{"formula": "unsupported (001) nanosheet comprising 6 cationic layers of t-Hf0.5Zr0.5O2 (P42/nmc)", "case": "indices based on a 3.6 × 3.6 × 5.2 Å unit cell, layered Hf/Zr ordering, bare surfaces", "xc": "PBEsol on r2SCAN+rVV10 geometries", "remark": "not checked against measurements; it may have no barrier to the lower form; only metastable", "surface energy (mean of both faces) [J/m2]": 1.40, "energy difference E − E_m (m: bulk monoclinic P21/c phase) [meV per cation]": 478.6, "absolute vacuum-level difference between the two surfaces [eV]": 0.00}
{"formula": "unsupported (110) nanosheet comprising 6 cationic layers of t-ZrO2 (P42/nmc)", "case": "indexing cell 3.6 Å × 3.6 Å × 5.2 Å, HF uptake of 2 per 26 Å² per side", "xc": "LDA on r2SCAN+rVV10 geometries", "remark": "not checked against measurements; it may have no barrier to the lower form; only metastable", "surface energy (mean of both faces, relative to the crystal and free HF at 0 K) [J/m2]": -1.21, "E − E_ref (ref.: bulk monoclinic P21/c with isolated HF at 0 K) [meV per cation]": -277.3}
{"formula": "a free-standing (111) film of 2 cation layers cut from non-polar orthorhombic (Pbcn) HfO2", "case": "indexed on a 4.9 × 5.7 × 5.2 Å cell, bare", "xc": "LDA on r2SCAN+rVV10 geometries", "remark": "not checked against measurements; it may have no barrier to the lower form; only metastable", "surface energy (mean of both faces) [J/m2]": 1.55, "energy difference E − E_m (m: bulk monoclinic P21/c phase) [meV per cation]": 1348.4, "absolute vacuum-level difference between the two surfaces [eV]": 0.00}
{"formula": "free-standing fluorite-type CeO2 (Fm-3m) nanosheet with (111) faces and 5 cation layers", "case": "with 5 adsorbed HF per face in a 51 Å² surface unit cell", "xc": "r2SCAN+rVV10", "remark": "not checked against measurements", "surface energy (mean of both faces, relative to the crystal and free HF at 0 K) [J/m2]": -0.97, "ΔE relative to bulk Fm-3m fluorite and free HF (0 K) [meV per cation]": -310.0, "E_ads per HF on the clean slab (negative if exothermic) [eV]": -1.292}